Hf4Mn (I4/m) (on the lattice of Ta4Mn) was studied in HISS, where its calculated band gap equals 0.0 eV. Within PBE0, Ge4H8N2S2 (#15) is found to have a calculated band gap of 4.3 eV. Pb3SnSe2Te2 (#123) (ε_[110] = -1.5%, uniaxial) was studied in DFT (LDA), where its calculated band gap equals 0.0 eV. Within DFT-HSE06, Ba2PH (#129) is found to have a calculated band gap of 1.3 eV. C5H4N2O3S2 (#2) (-1.2% biaxial strain parallel to (001)) was studied in CAM-B3LYP, where its calculated band gap equals 6.0 eV. Within DFT-r2SCAN, Pd4Mn5 (Immm) (remark: not the ground state; doubtful: it relaxed to a cell whose proportions differ from the given one's by over 8%) is found to have a calculated band gap of 0.0 eV. Within DFT (LDA), Ba2PtCu (R3m) (-1.5% biaxial strain in the (0001) plane) is found to have a calculated band gap of 0.0 eV. Within HISS, Nb6NiBi2 (#189) is found to have a calculated band gap of 0.0 eV. Within DFT-r2SCAN, BaSc2S4O12 (#2) (lattice fixed to that of BaSc2Se4O12) is found to have a calculated band gap of 3.9 eV. Within DFT-r2SCAN, Sc4Co2PdZn (#166) (AFM stacking of FM (0001) layers) is found to have a calculated band gap of 0.0 eV. Within DFT-PBEsol, ordered GaAs0.2Sb0.8 (#82) (remark: doubtful: the gap is so narrow that the bands may be crossed or inverted) is found to have a calculated band gap of 0.1 eV. In experiments on GaAs0.2Sb0.8 (alloy, F-43m), the band gap is 0.68 eV (polycrystal, 300 K, optical). TaVMo (#74) (shear strain of +2.4% between the [010] and [001] directions) was studied in DFT-HSE06, where its calculated band gap equals 0.0 eV. Pd2As (#36) (-3.6% (001) biaxial strain, out-of-plane dimension fixed) was studied in DFT-r2SCAN, where its calculated band gap equals 0.0 eV. Measurements on unstrained Pd2As (Fe2P type (C22), P-62m) find a band gap of 0 eV (a metal, no gap). WMoRuCo5 (#5) (ε_[010] = -2.4%, uniaxial) was studied in r2SCAN+rVV10, where its calculated band gap equals 0.0 eV. Within DFT-HSE06, La3Cu3Sb4 (I-43d) (-0.75% biaxial strain in the (110) plane) is found to have a calculated band gap of 0.5 eV. Within DFT-HSE06, TiHf2VO8 (#21) (-1% biaxial strain parallel to (100)) (remark: doubtful: the cells may be in different spin or electronic states, so their differences needn't come from the stated change) is found to have a calculated band gap of 1.8 eV.